When the point defect Li_Sc in ScAl7N8 (space group Cm) (an ordered alloy) is calculated with r2SCAN with HSE06 band edges + a polaron self-interaction correction (remark: such peaks were too low in GaN), the luminescence peak if a centre of charge -1 captures an electron radiatively is 2.28 eV.

We ran HSE06-D3//r2SCAN+rVV10 on HNMe2 adsorbed on α-cristobalite SiO2(101) with 4.9 Si-H per nm² (coverage 0.61 per nm², intact) (remark: not checked against measurements) and found that its binding energy to the surface (negative if bound) is -0.41 eV.

We ran HSE06 on tungsten substituting for gallium together with added hydrogen near the amorphous SiO2/amorphous InGaZnO4 interface (0.3 Å into the amorphous InGaZnO4 from interface 1) (remark: one site in one model; the passivant doesn't stay bonded at the defect; its depth differs with its charge) and found that its net spin moment of the cell at charge +4 is 0.00 Bohr magnetons.

When the C_O–Sr_Zr pair in m-ZrO2 (charge -1, spin 1/2, on the O site with 3 Zr at a mean 2.09 Å, about C1 symmetry, nucleus: Sr with 6 O at 2.29 to 2.50 Å, part of the defect, 2.9 Å from the atom with the most spin) is calculated with PBEsol on HSE06 geometries, the CQ(⁸⁷Sr) is 64.7 MHz and the ∫(ρ↑ − ρ↓) dV over the atom's Voronoi cell is 0.004 electrons.

When ZrF4 + TiCl4 → ZrClF3 + TiCl3F (gas-phase ligand exchange) is calculated with CCSD(T)//ωB97X-D3(BJ) (remark: not checked against measurements), the reaction enthalpy ΔHr (298 K) is 5.8 kJ mol⁻¹.

When a surface O atom (bonded to 3 Hf, and to Ta of the adsorbate; 0.3 Å below the adsorbate-free surface's top heavy atom) beside the adsorbed product of the step Ta(NMe2)5 → Ta(NMe2)4* + NMe2* on bare monoclinic-phase HfO2 (-111) substrate (coverage 0.76 per nm²) is calculated with PBEsol ΔSCF on r2SCAN+rVV10 geometries (remark: its lab check passed, but had no case like this; the product may have lower forms), the binding energy Eb of the oxygen 1s level with respect to the vacuum level of the surface without adsorbates (calibrated to one measured line) is 535.81 eV and the O 1s BE shift from the substrate signal is 0.15 eV.

When N on O's site next to O on N's site in Si2N2O (space group Cmc21) (charge -1, spin 1/2, about C1 symmetry) is calculated with PBEsol on HSE06 geometries (remark: this charge is never the stable one), the total spin population on the N atoms is 0.23 electrons, the total spin population on the O atoms is 0.14 electrons and the total spin population on the Si atoms is 0.63 electrons.

When the point defect Gd_B in zinc-blende BP (in the growth that favours it most, with chemical potentials relative to the elements of -3.63 eV for Gd and -0.9 eV for B) is calculated with r2SCAN with HSE06 band edges (remark: not converged with the cell's size; the guest's 4f shell is frozen; not checked against measurements), the formation energy at the VBM for charge state +2 is 8.00 eV, the formation energy at the VBM for charge state +1 is 7.88 eV, the formation energy at the VBM for charge state 0 is 8.38 eV and the formation energy ΔEf with the Fermi level at the center of the bandgap is 8.38 eV.

We ran r²SCAN on the Hf_Y–V_Y pair in cubic Y2O3 (charge -2, on the Y site with 6 O at 2.28 Å and the Y site with 6 O at 2.25 to 2.33 Å) and found that its QTAIM charge of a single O atom 3.3 Å away from the defect centre is -1.42 e, its QTAIM charge of a single Y atom 3.3 Å away from the defect centre is 2.19 e, its QTAIM charge of a single O atom 3.8 Å away from the defect centre is -1.45 e, its QTAIM charge of a single O atom 4.1 Å away from the defect centre is -1.42 e, its QTAIM charge of a single O atom 4.2 Å away from the defect centre is -1.42 e and its Y Bader charge (mean of 2 atoms, 4.6 Å from defect centre) is 2.19 e.

We ran HSE06 on the C_Al–Ge_Al pair in alpha-Al2O3 (space group R-3c) (charge -1, spin 1/2, about C3 symmetry, nucleus: Al with 6 O at 1.84 to 1.98 Å, 3.1 Å from the atom with the most spin, mean of 3 alike) (remark: this charge is never the stable one; the isotropic part lacks core polarization) and found that its ²⁷Al Fermi contact coupling A_iso is 4.37 MHz and its ²⁷Al dipolar hyperfine coupling b (A∥ = a_iso + 2b) is 0.67 MHz.

When a Ga atom (with a share of the trapped electrons; neighbours O at 1.90, 1.93 and 1.95 Å; nearest metal In at 2.60 Å; 1.97 Å from the defect) at an O vacancy holding one H (charge -1; as H on metal; the missing O was bonded to 1 In, 2 Ga and 1 Zn; nearest metals In at 1.6 Å, Ga at 2.0 Å, Ga at 2.1 Å, Zn at 2.7 Å and Ga at 3.5 Å) in amorphous oxide with a metal composition of In:Ga:Zn = 2:3:1 is calculated with HSE06 ΔSCF on r2SCAN geometries (remark: not checked against measurements; a learned potential made the glass; it may ionize in a larger cell; metals trap two of the electrons, and in HSE06 such forms are almost never as stable as charge +1; without the cell's charged background, about 0.2 eV higher per unit of positive charge), the Ga 2p core-level shift (CLS) from the mean Ga binding energy in the pristine film is -1.02 eV.

When gas-phase electron-impact dissociative ionization of WCl5·THF to neutral WCl4·THF + Cl⁺, with 2 electrons outgoing (thf: tetrahydrofuran) is calculated with B2GP-PLYP-D3(BJ)//ωB97X-D3(BJ) (remark: not checked against measurements), the thermochemical threshold at 0 K is 15.81 eV.